* Ba2IrO4 (I4/mmm), Sn substituting for Ir, 1 in 5: r²SCAN a-axis lattice constant 4.045 angstrom, unit-cell parameter c 13.32 angstrom, mean distance between the dopant and its 6 nearest neighbours 2.061 angstrom, change in average atomic volume 1.521 %
* Ta2Pd3 (I4/mmm): SevenNet-l3i5 (machine-learned potential) formation enthalpy -0.26 eV per atom
* GdCo2B2C (I4/mmm), (100) surface, 5.3 Å film: PBEsol net magnetic moment μ 1.16 μ_B/atom
* Ni3Ag3Sn2 (R-3m), (11-20) surface, 4.3 Å film: r²SCAN+rVV10 DOS within ~0.2 eV of E_F 0.574 states/eV per atom
* hexagonal AlPtMn(11-20) (P63/mmc), 6.4 Å thin film: r²SCAN net magnetic moment μ 1.38 μ_B/atom
* tetragonal Zn6NbZr (P4/mmm): PBEsol DOS within ~0.4 eV of E_F 0.526 states/eV per atom
* tetragonal AlCu2BSe4(1 0 0) (I-4), 5.4 Å thin film: HISS+SOC (remark: doubtful: it includes the strain energy of another functional's geometry) surface energy 0.77 J/m2
* rhombohedral Y3C(11-20) (R-3m), 8.9 Å thin film: HSE06 (remark: doubtful: it includes the strain energy of another functional's geometry) surface energy 1.20 J/m2
* monoclinic ScYNa2Se4 (P2/m): r²SCAN a-axis lattice constant 6.983 angstrom, cell length b 4.032 angstrom, unit-cell parameter c 7.288 angstrom
* monoclinic KCsO (C2/m), neutral K self-interstitial, 36-atom host supercell: PBE0 (remark: doubtful) theoretical widest band gap in the vicinity of the Fermi level 1.141 eV, total spin magnetic moment of the cell 1 μB
* cubic IrBaNaH6 (F-43m), neutral Ba-site vacancy, 72-atom cell, μ_i = μ_i(pure element): r²SCAN formation energy 8.52 eV
* MoWS2Se2, S-site As (next to 2 Mo and 1 W) in a sheet, 1 out of 12: vdW-DF-cx (remark: doubtful) E_vac − E_F 5.41 eV
* orthorhombic LiNaKRbTe2 (Pmm2): HSE06 (remark: doubtful) direction-averaged hole mass m_h (harmonic mean) 0.971 m_e
* Co3CuAl2 (P3m1), (11-20) surface, 3.9 Å film: PET-OMat-S (machine-learned potential) surface energy 1.76 J/m2
* trigonal Al4P2AsSb(11-20) (P3m1), 8.0 Å thin film: PBEsol CBM depth below vacuum 4.04 eV
* Co2PdNi2 (R-3m), (10-11) surface, 8.8 Å film: r²SCAN+rVV10 DOS within ~0.2 eV of E_F 0.992 states/eV per atom, spin polarisation near the Fermi level -69.63 %, maximum local spin moment 2.099 μB